r2SCAN run on AlCaNi2 (P4/mmm, no. 123) (remark: doubtful) finished: mean carrier speed at the Fermi energy = 4.050 10⁵ m/s
r2SCAN run on MoNb2Ru (P4/mmm, no. 123), in the Nb2MoCo lattice (remark: doubtful) finished: mean carrier speed at the Fermi energy = 3.878 10⁵ m/s
rSCAN run on L12 Pt3Zr (Pm-3m, no. 221) (remark: doubtful) finished: mean carrier speed at the Fermi energy = 3.836 10⁵ m/s
rSCAN run on B2 AlCo finished: mean carrier speed at the Fermi energy = 3.134 10⁵ m/s
PBEsol run on Cu3Mg (Pm-3m), on the lattice of Cu3Ag (remark: doubtful) finished: mean carrier speed at the Fermi energy = 10.34 10⁵ m/s
r2SCAN run on AlCuPtRu (F-43m, no. 216) finished: mean carrier speed at the Fermi energy = 3.423 10⁵ m/s, spin polarization ratio near the Fermi energy = -48.28 %
HSE12s run on PdSc2Zr (P4/mmm, no. 123), (001) plane strained biaxially by +1% finished: mean carrier speed at the Fermi energy = 3.620 10⁵ m/s
rev-vdW-DF2 run on PbSiC2 (Pmm2) (remark: doubtful) finished: mean carrier speed at the Fermi energy = 6.995 10⁵ m/s
LDA run on Ni3Al (Cmmm) (remark: doubtful) finished: mean carrier speed at the Fermi energy = 2.366 10⁵ m/s
r2SCAN run on Mo2NbW (Fm-3m, no. 225), in the NbWCr2 lattice (remark: doubtful) finished: mean carrier speed at the Fermi energy = 7.514 10⁵ m/s
PBEsol run on MoN2Zr (P4/mmm, no. 123) (remark: doubtful) finished: mean carrier speed at the Fermi energy = 5.038 10⁵ m/s
PBEsol run on Ni2Pd (P-3m1, no. 164), (0001) plane strained biaxially by +1.5% finished: mean carrier speed at the Fermi energy = 2.507 10⁵ m/s, spin polarization ratio near the Fermi energy = -77.78 %, largest on-site spin moment = 0.743 μB, magnetocrystalline anisotropy per atom (positive favours an easy axis over an easy plane) = 0.125 meV/atom, magnetocrystalline anisotropy constant K (K > 0 for an easy axis) = 1.642 MJ/m³, μ_orb of the most magnetic element = 0.069 μB
r2SCAN run on Ni2PtTi (P4/mmm, no. 123), (001) plane strained biaxially by -3% finished: mean carrier speed at the Fermi energy = 3.361 10⁵ m/s, total energy per atom referenced to zero strain = 29.18 meV/atom, direction-averaged in-plane stress σip (positive for tension) = -12.69 GPa
BEEF-vdW run on Co2NiW (P4/mmm, no. 123), under uniaxial strain of +2.4% in the [001] direction, other dimensions fixed finished: mean carrier speed at the Fermi energy = 2.195 10⁵ m/s, total energy per atom referenced to zero strain = 7.408 meV/atom, uniaxial stress (+ tensile, − compressive) = 8.501 GPa
rSCAN run on NaCl-type CdSe, +3.6% shear deformation between [110] and [001] finished: mean carrier speed at the Fermi energy = 3.213 10⁵ m/s, total energy per atom referenced to zero strain = 2.899 meV/atom, tangential stress = 1.126 GPa
HSE06 run on TaW2Ru (Fm-3m), on the lattice of TaW2Ag (remark: doubtful) finished: mean carrier speed at the Fermi energy = 4.458 10⁵ m/s
optB86b-vdW run on CdInPdPt (Pmmm, no. 47) (remark: doubtful) finished: mean carrier speed at the Fermi energy = 7.669 10⁵ m/s
PBEsol run on FeNiPt2 (P4/mmm, no. 123), under uniaxial strain of +1% in the [100] direction, other dimensions fixed (remark: doubtful) finished: mean carrier speed at the Fermi energy = 3.098 10⁵ m/s
AM05 run on SnTi3 (Pm-3m, no. 221), +3.38% shear deformation between [110] and [001] (remark: doubtful) finished: mean carrier speed at the Fermi energy = 1.890 10⁵ m/s
LAK run on AlCuNi2 (P2/m, no. 10) (remark: doubtful) finished: mean carrier speed at the Fermi energy = 3.241 10⁵ m/s
r2SCAN run on AgCuSnY (F-43m, no. 216) (remark: doubtful) finished: mean carrier speed at the Fermi energy = 8.746 10⁵ m/s
vdW-DF-cx run on AlMg (C2/m, no. 12), in the MgGa lattice (remark: doubtful) finished: mean carrier speed at the Fermi energy = 10.63 10⁵ m/s
revTPSS run on AgCrTi2 (P4/mmm, no. 123), in the Zr2CrAg lattice (remark: doubtful) finished: mean carrier speed at the Fermi energy = 2.518 10⁵ m/s
AM05 run on BaLa2Ir (R-3m) (remark: doubtful) finished: mean carrier speed at the Fermi energy = 2.931 10⁵ m/s
r2SCAN+rVV10 run on PbTe2Zn (Amm2, no. 38) (remark: doubtful) finished: mean carrier speed at the Fermi energy = 4.922 10⁵ m/s
PBEsol run on α-NiS (P63/mmc), -0.75% biaxial strain in the (0001) plane (remark: doubtful) finished: mean carrier speed at the Fermi energy = 3.662 10⁵ m/s
WC run on VPd3 (Pm-3m), +1% biaxial strain in the (001) plane (remark: doubtful) finished: mean carrier speed at the Fermi energy = 2.078 10⁵ m/s
PBEsol run on CoMo2Rh (P4/mmm, no. 123) finished: mean carrier speed at the Fermi energy = 5.127 10⁵ m/s, G_Hill = 144.6 GPa, polycrystalline Young's modulus (Hill) = 371.9 GPa, C11 = 560.2 GPa, C12 = 112.9 GPa, C13 = 198.7 GPa
vdW-DF3-opt1 run on B2 PbS, at a pressure of 1.5 GPa finished: mean carrier speed at the Fermi energy = 4.952 10⁵ m/s
PBEsol run on rock-salt CoO (Fm-3m), -0.8% biaxial strain in the (110) plane (remark: not the ground state) finished: mean carrier speed at the Fermi energy = 1.343 10⁵ m/s, spin polarization ratio near the Fermi energy = -69.77 %, largest on-site spin moment = 2.383 μB, total energy per atom referenced to zero strain = -0.634 meV/atom, direction-averaged in-plane stress σip (positive for tension) = 0.906 GPa [observed: unstrained CoO (Fm-3m): ordered moment = 3.8 μB (for Co, bulk)]
r2SCAN run on InBi (P4/nmm), +3% biaxial strain in the (100) plane (remark: doubtful) finished: mean carrier speed at the Fermi energy = 5.488 10⁵ m/s, total energy per atom referenced to zero strain = 5.772 meV/atom
LDA+SOC run on Pd2Si (I4/mmm, no. 139) (remark: doubtful) finished: mean carrier speed at the Fermi energy = 7.602 10⁵ m/s